DFT results

Formula & Space group & Method & Result \\
\hline
BeP$_{2}$O$_{6}$ (beryllium metaphosphate) & Cc, No. 9 & r²SCAN, of the electrons alone, at long wavelengths & Δn 0.032; n 1.447 \\
VWP2 & P63/mmc & r2SCAN & magnetic moment per atom 0.0 μB/atom \\